First-principles data

[DFT-HSE06] ordered AlSb0.125As0.875 (No. 216), magnesium interstitial, an ordered alloy (remark: the guest may have taken a host atom's site): d_NN(Mg–As) at q = 0 = 2.47 Å